Q: What does ωB97X-D3(BJ) give for the gas-phase Ti(CH3)2F2 + Al(CH3)3 ligand-exchange product complex before dissociation into Ti(CH3)3F and Al(CH3)2F (singlet)?
A: The Ti-F distance (bond that the reaction breaks) is 2.04 Å, the Ti-F Mayer bond order (bond that the reaction breaks) is 0.37, the Al-C distance (bond that the reaction breaks) is 4.35 Å, the Al-C Mayer bond order (bond that the reaction breaks) is 0.00, the Ti-C distance (bond that the reaction forms) is 2.04 Å and the Ti-C Mayer bond order (bond that the reaction forms) is 1.19.

Q: What does RPBE//rev-vdW-DF2 give for the reaction Si2Cl6* → SiCl2SiCl3* + Cl* on Mo/Si-terminated tetragonal MoSi2(110) (remark: not checked against measurements)?
A: The reaction energy (each species adsorbed separately) is -1.05 eV.

Task: estimate the optB88-vdW on rev-vdW-DF2 geometries result for an ordered monolayer of the silanetriol C4H12O3Si (O-H* + R-Si(OH)3 → O-Si(OH)2R* + H2O, R = butyl) on hydroxyl-terminated monoclinic HfO2(-111) (2.3 terminal + 2.3 bridging OH per nm²) (2.29 molecules per nm², 1 per cell) (remark: this kind of calculation missed its lab check; such changes were mostly too negative; the silanes aren't cross-linked; protons moved, so the layer isn't quite the equation's product; includes a rearrangement of the surface).
Answer: change in work function on coating (the step in the vacuum level, with no band bending) -1.30 eV

Task: estimate the r2SCAN+rVV10 result for a single Ag atom adsorbed on Co(0001) at a biaxial strain of −1.5% (remark: this method missed its lab check on metal adatoms).
Answer: adsorption energy from the free atom (negative if bound) -2.825 eV